Simulation summary

hexagonal WC(10-10) surface [P63/mmc], thickness t = 12.6 Å / DFT-PBEsol / work function 4.57 eV; vs lab value: WC (P-6m2): work function = 4.3 eV (approximate value)
trigonal ZnHgSTe(11-20) surface [P3m1], thickness t = 6.5 Å / HSE06+D3(BJ) / IP 6.16 eV